r2SCAN meta-GGA run on HTeU (P-6m2) finished: mass density = 9.60 g/cc, energy above the convex hull of competing phases = -97 meV per atom, E_coh = 4.32 eV/atom, D(EF) = 0.06 per eV per atom
HSE06 hybrid DFT run on ordered Ge0.125Si0.875O2 (P3_121) finished: calculated E_gap = 7.30 eV
r2SCAN+rVV10 run on CdCu2Se4Si (Pmn2_1) finished: magnetic moment per atom = 0.00 Bohr magnetons per atom
r2SCANh run on β-aluminum titanate finished: volume per atom = 10.1 A^3/atom
r2SCAN+DMFT at 600 K with a fixed double counting run on Cr5Se8 (C2/m) finished: change in resistivity ρ on lowering the assumed scattering rate from Γ to Γ/10 = 27 %, paramagnetic-state power factor at 600 K from dynamical mean-field theory = 4.7 μW/(cm K²), κe(600 K) from paramagnetic DMFT = 2.0 W/(m K)
HSE06 with spin-orbit coupling where it matters, averaged at 300 K, over all directions run on NaAlS2 (I-42d) finished: avg. mh* at the HSE06 level = 1.36 m₀
the bands' velocities (r2SCAN, with PBEsol's spin-orbit correction) run on C3NbTa2 (Immm) finished: plasma frequency ωp (r²SCAN, with any spin-orbit correction) = 7.45 eV
r2SCAN meta-GGA run on TbSnTe (P4/nmm) finished: mass density = 7.93 g/cc, energy above the convex hull of competing phases = 37 meV per atom, D(EF) = 0.49 per eV per atom